We ran rev-vdW-DF2 on CH3N(C)CH2C(CH2)O adsorbed on the Ni (111) facet (remark: this method missed its lab check) and found that its ΔE_form (ref. CH4(g), NH3(g), H2O(g), H2(g)) is 4.92 eV.
We ran transition-state theory with Eckart tunneling on PBE0-D3(BJ)//ωB97X-D3(BJ) on the gas-phase ligand exchange Ru(C2H5)Cp(CO)2 + Al(CH3)2Cl → RuCpCl(CO)2 + Al(C2H5)(CH3)2 (remark: not checked against measurements) and found that its base-10 logarithm of the limiting high-pressure rate constant k_∞ in cm³ molecule⁻¹ s⁻¹ at 100 °C is -33.3, its base-10 logarithm of the limiting high-pressure rate constant k_∞ in cm³ molecule⁻¹ s⁻¹ at 200 °C is -29.6, its base-10 logarithm of the limiting high-pressure rate constant k_∞ in cm³ molecule⁻¹ s⁻¹ at 300 °C is -27.2 and its base-10 logarithm of the limiting high-pressure rate constant k_∞ in cm³ molecule⁻¹ s⁻¹ at 400 °C is -25.4.
We ran r2SCAN ΔSCF on a Mo atom (bonded to 9 Mo at 2.57 to 3.19 Å and 1 Hf at 3.32 Å; in the electrode's outer plane) in a stack of monoclinic HfO2(010) between Mo(110) electrodes (remark: atoms' shifts narrowly missed their lab check; one small model of the interface) and found that its Mo 3d5/2 CEBE (zero at E_F, scale calibrated to one measured line) is 227.83 eV and its Mo 3d core-level shift relative to the mean binding energy inside the electrode is -0.31 eV.
We ran optB88-vdW//rev-vdW-DF2 on Zn(dmap) adsorbed on Cu(111) (dmap: 1-dimethylamino-2-propoxide) (remark: the same calculation in rev-vdW-DF2 missed its lab check) and found that its formation energy with Zn(s), CH4(g), H2O(g), NH3(g) and H2(g) as reference species is 3.11 eV.
When substitutional Al neighboring substitutional In in diamond cubic Si (most stable configuration of each charge state) is calculated with DD-r2SCAN (remark: the pair may not be bound), the relaxation volume for q = -2, E_F at the VBM is 16.3 Å3, the defect relaxation volume in charge state -2 at E_F = E_CBM is 21.7 Å3, the formation energy shift per percent of tensile biaxial (001) strain, q = -2, at E_F = E_V is -127 meV/%, the minimum ∂E_form/∂ε over orientations, uniaxial tension along [110] with lateral relaxation, charge state -2, Fermi level at E_v is -62 meV/% and the max. dE_f/dε over orientations (uniaxial stress ∥ [110], tensile ε > 0, q = -2, E_F = E_VBM) is -57 meV/%.
When RuO4 adsorbed on the bare a-InGaZnO4 surface (a = amorphous) (undissociated, 0.86 molecules/nm²) is calculated with r2SCAN+rVV10 (remark: not checked against measurements; one small patch, and a learned potential made the glass), the E_slab+ads − E_slab − E_ads,free is -1.30 eV.
We ran PBEsol on rescaled r2SCAN geometries on an isolated [100] nanowire with a diameter of 0.43 nm, made of Ir in Fm-3m (periodic cell of 4 atoms, current parallel to the wire, at 300 K) (remark: not checked against measurements) and found that its Sharvin conductance is 3.79 G₀, its Sharvin conductance per unit area is 2.00 ×10¹⁵ S/m², its Sharvin conductance per unit area relative to the bulk value is 0.969, its (σ/τ)/(σ/τ)_bulk at equal constant τ is 0.433 and its majority-spin fraction of the ballistic conductance is 36 %.
We ran r2SCAN with semicore states on an O atom (bonded to 1 Ga and 3 Zn at 1.85 to 2.12 Å) in amorphous oxide of Ga and Zn in the atomic ratio 1:5 (quenched structure 2, no defects) (remark: such values missed their lab check; a learned potential made the glass) and found that its NQCC C_Q for ¹⁷O is -3.87 MHz.
When the gas-phase reaction Ru(EtCp)(dmpd) → Ru(dmpd) + EtCp (dmpd: 2,4-dimethylpentadienyl) is calculated with a collision-limit estimate on CCSD(T)//PBE0-D3(BJ) with Lindemann falloff (remark: not checked against measurements), the log10 of the upper limit to the rate constant in s⁻¹ at 300 °C in 100 Pa of N2 is -27.5.
We ran r2SCAN+rVV10 on the reaction Ru(EtCp)2 → Ru(EtCp)* + EtCp* (Ru(EtCp)2 = bis(ethylcyclopentadienyl)ruthenium) at a full inhibitor layer of acetylacetone (enol) (bound by Hacac → C5H7O2* + ½ H2; 3.3 per nm²) on clean Mo(110) (1.54 nm² surface unit cell) (remark: not checked against measurements; a surface atom is drawn up, over an unknown barrier; from a constrained structure, not a true saddle) and found that its energy of the transition state with respect to the separated reactants is 6.13 eV, its transition-state energy relative to the adsorbed state is 6.80 eV and its transition-state destabilization by the inhibitor (positive if raised), inhibited minus uninhibited surface at their respective best sites is 8.61 eV.
We ran HSE06+rVV10 on r2SCAN+rVV10 geometries on one Pt atom on free-standing monolayer 1H-MoS2 with three empty S columns about one ring (where it lands, in a periodic sheet of 75 atoms) and found that its E_HOMO vs. vacuum level on the side with the atom is -6.01 eV and its bottom empty electronic level, measured from the vacuum level on the side where the atom sits is -5.12 eV.
When the band of the torsion of OH bonded to Si (one mode per cell) at the reacting site before the step O-SiHCl2* + H2O → O-SiHCl(OH)* + HCl (earlier: SiHCl3 binds at O-H and loses Cl as HCl) on a-SiO2 (4.1 OH/nm²) (1.5 nm² supercell) is calculated with DFT-PBEsol (remark: such values missed their lab check in r2SCAN+rVV10; one small patch, and a learned potential made the glass; less sure, as it couples to atoms that were held), the harmonic frequency ω is 603 cm⁻¹.
We ran r2SCAN with semicore states on a Ga atom (bonded to 4 O at 1.85 to 1.89 Å) in amorphous oxide of In and Ga in the atomic ratio 1:1 (quenched structure 3, no defects) (remark: such values missed their lab check; a learned potential made the glass) and found that its ⁷¹Ga quadrupole coupling C_Q (eQV_zz/h) is 11.4 MHz.
We ran rev-vdW-DF2 on the reaction Ru(C2H5)Cl(CO)3* → Ru(C2H4)Cl(CO)3* + H* on Ru(0001) (remark: this method puts whole depositions too far uphill; a ligand is bound by another atom than usual) and found that its surface reaction energy ΔE, each adsorbate in its own cell is -0.64 eV.
When TiO2 (structure type: anatase) ((101) film coherently strained by -0.5% in plane, C2/m, crystal frame of undistorted anatase) is calculated with PBEsol on r2SCAN+rVV10 geometries (remark: not checked against measurements), the mean Born effective charge Z*_aa of Ti is 6.51 e, the mean titanium dynamical effective charge along the b axis is 6.62 e, the mean Born effective charge Z*_cc of Ti is 5.72 e, the mean Born effective charge Z*_aa of O is -3.25 e, the mean oxygen dynamical effective charge along the b axis is -3.31 e and the mean Born effective charge Z*_cc of O is -2.86 e.
We ran DFT (LDA) on perovskite SrTiO3 with 1 Ba for Sr in 4 formula units ((001) film clamped to the lattice of SrRuO3, space group Pm, pseudocubic axes a ≤ b) (remark: not checked against measurements; for one orientation of the dopants; its symmetry isn't settled; omits the quantum motion that keeps real SrTiO3 non-polar; includes local shifts around the defects) and found that its average polar displacement of Ti along a is 0.008 angstrom, its polar displacement parallel to b averaged over titanium sites is 0.008 angstrom and its average Ti polar off-centering along c is 0.063 angstrom.